Simulation summary

[HSE12s] Ti3V2N4 (C2/m): density of states within about 0.2 eV of the Fermi level = 0.178 states/eV per atom
[r2SCAN+rVV10] HfNi3Ge2 (P63/mmc), (10-10) slab, 10.5 Å thick layer: density of states within about 0.2 eV of the Fermi level = 0.565 states/eV per atom
[optB88-vdW] Zr2TaMoC4 (R3m), (11-20) slab, 4.8 Å thick layer: density of states within about 0.2 eV of the Fermi level = 0.420 states/eV per atom
[MS1] YNb2Ru3 (P4/mmm), (110) surface, 8.9 Å film: density of states within about 0.2 eV of the Fermi level = 0.755 states/eV per atom
[HSE06] Pt3Si (C2/m), (010) slab, 7.8 Å thick layer: density of states within about 0.2 eV of the Fermi level = 0.388 states/eV per atom
[PBEsol] Hf3Au5 (P4/mmm), (110) slab, 4.9 Å thick layer: density of states within about 0.2 eV of the Fermi level = 0.784 states/eV per atom
[r2SCAN] VWMoGe6 (Fmm2), (100) surface, 4.6 Å film: density of states within about 0.2 eV of the Fermi level = 0.603 states/eV per atom
[vdW-DF3-opt2] Rh2ZnIn5 (P42/m), (001) slab, 3.6 Å thick layer: density of states within about 0.2 eV of the Fermi level = 0.742 states/eV per atom